Simulation summary

| Crystal | Case | Functional | Remark | Desorption energy of the etch product [eV] |
|---|---|---|---|---|
| MgCl2(10-14) surface | reaction Mg(SCH3)* + Cl* → Mg vacancy + MgCl(SCH3)(g) at a top Mg atom (originally bonded to 5 Cl), surface area of 1.56 nm² per cell | RPBE//r²SCAN+rVV10 | not checked against measurements | 2.01 |
| bare bixbyite Sc2O3(111) | reaction Sc(Me2amd)3* + 3 H* (on O) → Sc vacancy holding 3 H + Sc(Me2amd)3(g) (Me2amd = N,N'-dimethylacetamidinate) at a top Sc atom (originally bonded to 5 O), 1.67 nm² cell | r²SCAN+rVV10 | not checked against measurements; a state may be metastable | 3.28 |
| GaF3(01-12) at its fivefold site | reaction Ga(SCH3)* + 2 F* → Ga vacancy + GaF2(SCH3)(g) at a top Ga atom (originally bonded to 5 F), 2.01 nm² cell | rev-vdW-DF2//r²SCAN+rVV10 | not checked against measurements | 3.75 |
| Fe(110) with an adatom | reaction Fe(hfac)2* → Fe(hfac)2(g) at the added Fe atom (originally bonded to 4 Fe), 1.44 nm² cell | rev-vdW-DF2//r²SCAN+rVV10 | not checked against measurements; crowded by its periodic images | 4.93 |